{"formula": "Pm-3m nickel monoaluminide (110) on a P2_1/c hafnium oxide (10-1) substrate", "xc": "r²SCAN+rVV10", "shortest distance across [Å]": 1.81, "interface dipole [eV]": 1.14}
{"formula": "C2/c protactinium pentachloride (110) on a Fd-3m silicon(111) substrate", "xc": "r²SCAN+rVV10", "shortest distance across [Å]": 2.20}
{"formula": "I4/mmm Sr2ZnN2(001) on a Fd-3m magnesium aluminate (100) substrate", "xc": "r²SCAN+rVV10", "shortest distance across [Å]": 1.87}
{"formula": "P63/mmc Zr(10-11) on F-43m BAs(110)", "xc": "r²SCAN+rVV10", "shortest distance across [Å]": 2.31, "interface dipole [eV]": -0.981}
{"formula": "P42/mnm V8N(110) on Pbca PdSe2(001)", "xc": "r²SCAN+rVV10", "shortest distance across [Å]": 2.40, "interface dipole [eV]": -0.703}
{"formula": "P6_3/mmc ruthenium(0001) on a C2/c zinc metasilicate (100) substrate", "xc": "r²SCAN+rVV10", "shortest distance across [Å]": 2.20}
{"formula": "I-42d AgAlTe2(110) on P4mm PbTiO3(210)", "xc": "r²SCAN+rVV10", "shortest distance across [Å]": 1.72, "interface dipole [eV]": 0.606}
{"formula": "Im-3m niobium(100) on an I-42m Zr3GeO8(001) substrate", "xc": "r²SCAN+rVV10", "shortest distance across [Å]": 2.04, "interface dipole [eV]": -0.314}
{"formula": "P4/nmm LaOBr(001) on Fd-3m CoCr2O4(100)", "xc": "r²SCAN+rVV10", "shortest distance across [Å]": 2.42, "interface dipole [eV]": 0.0234}
{"formula": "Cmcm titanium disilicide (001) on an I-4 boron arsenate (100) substrate", "xc": "r²SCAN+rVV10", "shortest distance across [Å]": 1.66, "interface dipole [eV]": -0.983}
{"formula": "P6_3/mmc vanadium aluminum carbide (0001) on a R-3 CaMgC2O6(21-34) substrate", "xc": "r²SCAN+rVV10", "shortest distance across [Å]": 1.88, "interface dipole [eV]": 1.28}
{"formula": "Im-3m niobium(110) on a Fm-3m zirconia(111) substrate", "xc": "r²SCAN+rVV10", "shortest distance across [Å]": 2.19, "interface dipole [eV]": 0.662}